Simulation summary

## freestanding (001)-oriented monoclinic HfO₂ (P21/c) thin film with a thickness of 6 cation layers, HF coverage of 1 per 26 Å² on each side
HSE06 on r2SCAN+rVV10 geometries results
remark: not checked against measurements; sensitive to the arrangement of H; the k-mesh can miss a band edge
bulk-referenced electron affinity (average of the two surfaces): 2.96 eV